Computed values

Within HSE06, Mn2Rh3Sb(11-20) surface in P-3m1 (8.7 Å thick) is found to have a computed E_gap of 0.00 eV.
Within HSE06, the (110) surface of MoRu2Si in P4/mmm (8.1 Å film) is found to have a computed E_gap of 0.00 eV.